Simulation summary

[r²SCAN] Sc₄TiCu₅ [P4/mmm, #123]: λ at the reflectance dip = 460 nm, reflectance at the dip = 32 %
[r²SCAN] Co3RuAl4 [P4/mmm]: bulk modulus B = 182 GPa
[r2SCAN+rVV10] Rb₄Ce₃UTe₈ [R3̄m, #166]: absolute local spin moment on Ce including SOC = 1.06 μ_B, absolute local spin moment on U including SOC = 2.59 μ_B, total spin moment (SOC included) = 5.85 μB per formula unit
[r²SCAN] SrPd₂In₅ [Immm, #71]: 4d orbital population per Pd atom (occupied states) = 9.4, occupied Pd 4d band centre relative to EF = -3.33 eV, 5s orbital population per In atom (occupied states) = 1.1, occupied In 5s band centre relative to EF = -5.62 eV, 5p orbital population per In atom (occupied states) = 2.1, occupied In 5p band centre relative to EF = -3.10 eV
[r²SCAN] Rb₃TlOs₂O₈ [P3̄m1, #164]: in-plane (ab) electron effective mass = 6.7 m₀, electron m* (∥ c) = 5.8 m₀
[r²SCAN] Ca₂LaRh₂ [Immm, #71] (remark: metallic, and in good metals electrons carry most of the heat): Pugh's ductility index (B/G) = 2.69, longitudinal speed of sound = 3.72 km s⁻¹, sound velocity vT (shear mode) = 1.86 km s⁻¹, mean sound velocity vm = 2.08 km s⁻¹, Debye characteristic temperature = 213 K, minimum lattice thermal conductivity = 0.49 W m-1 K-1
[r²SCAN] Ag₂Ga₃ [C2/c, #15]: ε2^inter(3 eV) = 10, ε2^inter(5 eV) = 3.5
[r²SCAN] KTl₃Mo₂O₈ [P3̄m1, #164]: 4d orbital population per Mo atom (occupied states) = 3.5, Mo 4d-band center vs. VBM (occupied states) = -3.99 eV, 2p orbital population per O atom (occupied states) = 4.8, O 2p-band center vs. VBM (occupied states) = -2.26 eV
[r²SCAN] NbCo2Cu [P4/mmm]: volume per atom = 12 Å³/atom
[r²SCAN] PuAgGa [P6̄m2, #187]: density of states at the Fermi level with spin-orbit coupling = 0.70 per eV per atom
[r²SCAN] ScTiFeSi₂ [C2/m, #12]: 3d orbital population per Sc atom (occupied states) = 2.0, occupied Sc 3d band centre relative to EF = -2.22 eV, 3d orbital population per Ti atom (occupied states) = 2.9, occupied Ti 3d band centre relative to EF = -1.47 eV, 3d orbital population per Fe atom (occupied states) = 7.0, occupied Fe 3d band centre relative to EF = -2.00 eV
[r2SCAN+rVV10] RbLa₂CuSe₃S [Cmcm, #63]: calculated minimum direct energy gap = 1.30 eV
[r²SCAN] HfFe₂Si₂ [I4/mmm, #139]: electric field gradient Vzz at Hf = 3.05 ×10²¹ V/m², EFG asymmetry parameter η at the Hf site = 0.00, absolute value of eQV_zz/h at the hafnium nucleus = 248 MHz, highest nuclear quadrupole resonance frequency of hafnium = 53.2 MHz, electric field gradient Vzz at Fe = 1.60 ×10²¹ V/m², EFG asymmetry parameter η at the Fe site = 0.00
[r2SCAN+rVV10] C₇H₁₃Cl₂N₃O₂ [P2₁, #4]: electron density-of-states effective mass = 5.2 m₀, effective conduction band density of states (300 K) = 3e+20 cm⁻³, energy separation between the two lowest conduction bands = 0.11 eV, effective hole mass = 13 m₀, mdh* = 11 m₀, NV (300 K) = 8.6e+20 cm⁻³
[r2SCAN shifted to the HSE06 gap] Li₂NH [Pnma, #62]: E_onset (direct absorption, α = 1/μm) = 3.79 eV, calculated onset–gap separation (E_onset − E_gap) = 0.04 eV, E_onset (direct absorption, α = 10/μm) = 5.35 eV, 589 nm absorption coefficient due to k-conserving transitions = 0.00 per μm, ideal PCE at 0.5 μm absorber thickness (direct transitions only) = 0.3 %
[r2SCAN + spin-orbit coupling] InGaTeSe [P3m1, #156]: spin splitting ΔEVB = 110 meV, conduction-band spin splitting = 31 meV, spin-splitting parameter α of the conduction band = 0.64 eV Å